When a neutral V-on-Ti antisite in TiV2Sb in P42/mmc (32-atom cell, from the pure elements) is calculated with r2SCAN+SOC (remark: doubtful: it includes the strain energy of another functional's geometry), the ΔE_f is 0.1 eV. When a (11-20)-oriented rhombohedral NiRhSb2Ti2 surface in R3m (10.5 Å slab) is calculated with PBEsol, the D(E) averaged from about 0.2 eV below to about 0.2 eV above E_F is 0.428 states/eV per atom, the near-E_F spin polarization is 10.57 % and the maximum local spin moment is 0.384 μ_B.